First-principles data

When the reaction O-H* + RuO4 → O* and (RuO4·H)* on native-oxide model for ruthenium consisting of a disordered RuO2 layer on Ru(0001) with 3.8 OH per square nanometre (supercell area of 1.57 nm²) is calculated with r2SCAN+rVV10 (remark: not checked against measurements; one patch of a glass that a learned potential made; other bonds change too), the adsorbed-product state energy with respect to the isolated reactants is -1.66 eV.

We ran ωB97M-V//r2SCAN+rVV10 on the reaction PhSH → SPh* + H* (by S-H scission, opening one of the surface's Si-O bonds; PhSH = benzenethiol) on amorphous SiO2 surface bearing 4.1 OH groups per nm² (supercell area of 1.45 nm²) (remark: not checked against measurements; one patch of a glass that a learned potential made; the slab has a lower form) and found that its adsorbed-product state energy with respect to the isolated reactants is 0.01 eV.

We ran RPBE//r2SCAN+rVV10 on the reaction SiMe3Cl → SiMe3* + Cl* (SiMe3Cl = chlorotrimethylsilane) on clean TiN(100) (supercell area of 1.16 nm²) (remark: not checked against measurements) and found that its adsorbed-product state energy with respect to the isolated reactants is 0.45 eV.

We ran optB88-vdW//rev-vdW-DF2 on the reaction Ru(Me-amd)(CO)2* → Ru(CO)2* + Me-amd* on Ru(10-11) (Me-amd: N,N'-dimethylacetamidinate) (remark: this method puts whole depositions too far uphill) and found that its ΔE_rxn (species adsorbed separately) is -0.34 eV.